Computed values

1. Bi0.5Y0.5VO4 (I4_1/amd, #141), substitutionally disordered alloy: r²SCAN volume 13.8 Å³/atom
2. wurtzite zinc(II) oxide (P6_3mc, #186), F_O–Ga_Zn pair: r²SCAN lowest energy found relative to the nearest pair (charge +2, 3.23 Å apart) -0.45 eV, lowest energy found relative to the nearest pair (charge +2, 3.79 Å apart) -0.50 eV, lowest energy found relative to the nearest pair (charge +2, 4.57 Å apart) -0.54 eV